Simulation summary

Q: What does MACE-MPA-0 (machine-learned potential) give for SrSiS3 (space group Pm-3m)?
A: The bulk modulus is 69 GPa.

Q: What does optB88-vdW give for TiRh2Al5 (space group Cm)?
A: The calculated band gap is 0.00 eV.

Task: estimate the HSE result for Au2NbSe (space group R-3m).
Answer: calculated band gap 0.00 eV

Task: estimate the HSE result for B5AlN4P2 (space group R3) (-0.5% biaxial strain in the (0001) plane).
Answer: calculated smallest direct gap 3.583 eV, hole mass (harmonic mean over directions) 0.765 m_e, energy relative to the unstrained cell 1.034 meV/atom and mean in-plane stress, positive in tension -3.533 GPa

Task: estimate the r²SCAN result for Ta5Mn4Ni (space group P4/mmm).
Answer: density 13.88 g/cm³, mean distance to the nearest neighbour 2.633 Å, lattice constant a 3.051 Å, lattice constant c 15.20 Å and mean distance from the Ni site to its 8 nearest neighbours 2.652 Å

Task: estimate the r²SCAN result for RbLi2BrCl2 (space group Immm) (+0.8% uniaxial strain along [010]) (remark: doubtful).
Answer: hole mass (harmonic mean over directions) 1.539 m_e

Q: What does evGW0@r2SCAN give for I2Br (space group C2) (+1% uniaxial strain along [100], other dimensions held) (remark: doubtful: the step to a band edge, which was taken from another method's bands, may not hold here)?
A: The calculated band gap is 2.80 eV.

Q: What does HSE give for BaAgCl6 (space group C2/m) (remark: doubtful: it includes the strain energy of another functional's geometry)?
A: The formation energy is -0.93 eV/atom.

Q: What does HSE give for Zr6C3N (space group C2)?
A: The calculated band gap is 0.00 eV.

Q: What does r²SCAN give for ordered Cd0.375Zn0.625S0.75Te0.25 (space group P3m1) (-1.6% biaxial strain in the (0001) plane)?
A: The energy relative to the unstrained cell is 4.395 meV/atom and the mean in-plane stress, positive in tension is -1.878 GPa.

Task: estimate the PET-OMat-S (machine-learned potential) result for Hf2Ir2Co2InSn (space group P-4m2).
Answer: formation energy -0.51 eV/atom

Task: estimate the DFT-LDA result for In2Te (space group Fmm2) (+1.8% shear strain between [100] and [010]).
Answer: density of states within about 0.2 eV of the Fermi level 0.363 states/eV per atom, mean Fermi velocity 7.740 10⁵ m/s, energy relative to the unstrained cell 0.849 meV/atom and shear stress 0.520 GPa

Task: estimate the r2SCAN+SOC result for Zr2Ti2Ru3N7 (space group R3m) (-0.5% biaxial strain in the (0001) plane).
Answer: density of states within about 0.4 eV of the Fermi level 0.300 states/eV per atom

Q: What does HSE give for ordered Cu2HgSi0.5Ge0.5S2Se2 (space group P1) (at 4 GPa)?
A: The volume is 20.3 Å³/atom.

Q: What does r²SCAN give for SrCuTeO6 (space group P-31c) (+2.4% biaxial strain in the (0001) plane)?
A: The volume is 13.9 Å³/atom.

Task: estimate the r²SCAN result for BaBe2ZnB2O6F2 (space group P-3) (at 2 GPa).
Answer: electron effective mass 0.61 m_e